First-principles data

compound	space group	theory	remark	avg. distance from Ti to its 4 NNs [angstrom]
orthorhombic La2Ti3MnB4	C222	GGA-PBEsol	-	2.265
orthorhombic La2TiMn3B4	C222	GGA-PBEsol	-	2.227
orthorhombic Ti3VIn2	Amm2	r2SCAN meta-GGA	doubtful	2.750